Crystal & Space group & Theory & Remark & Energy of mixing from Hf3Pd2Al3 and Nb3Pd2Al3 in the P-62m structure [meV/atom] \\
\hline
HfNb5Pd4Al6 & Amm2 & mBEEF & doubtful: it includes the strain energy of another functional's geometry & 2.102 \\